Computed values

| Crystal | Symmetry | Case | Method | Strain energy E_s [meV atom⁻¹] | Average of the two in-plane principal stresses (tension taken as positive) [GPa] |
|---|---|---|---|---|---|
| AgCuZnGeTe4 | I-4, no. 82 | under biaxial strain of +2% in the (001) plane, other dimensions fixed | SevenNet-0 (machine-learned potential) | 6.670 | 1.709 |